Crystal	Case	Theory	Remark	net charge on In from ground-state IAO population analysis [e]
bilayer model 2 of a-SiO<sub>2</sub> on top of a-InGaZnO<sub>4</sub>	In atom (bonded to 6 O at 2.09 to 2.42 Å; 6.1 Å into the amorphous InGaZnO4 from the interface) in a stack	HSE06	one small model of the interface	1.23
amorphous In<sub>3</sub>GaZn<sub>2</sub>O<sub>8</sub> with an amorphous Al<sub>2</sub>O<sub>3</sub> overlayer	In atom (bonded to 5 O at 2.05 to 2.18 Å; 2.5 Å from the defect's centre; 5.0 Å into the amorphous In3GaZn2O8 from the interface) at an O vacancy with added F (charge +1; 2.6 Å into the amorphous In3GaZn2O8 from the interface) in a stack	HSE06	one small model of the interface	1.12
Al<sub>2</sub>O<sub>3</sub> film on the In<sub>0.5</sub>Ga<sub>0.5</sub>As(110) substrate	In atom (bonded to 4 As at 2.61 to 2.62 Å; 7.1 Å into the In0.5Ga0.5As from the interface) in a stack	HSE06	one small model of the interface; the alloy is an ordered stand-in	0.24
amorphous InGa<sub>3</sub>Zn<sub>2</sub>O<sub>8</sub> with an amorphous HfO<sub>2</sub> overlayer	In atom (bonded to 5 O at 2.06 to 2.36 Å; 6.0 Å into the amorphous InGa3Zn2O8 from the interface) in a stack	HSE06	one small model of the interface	1.24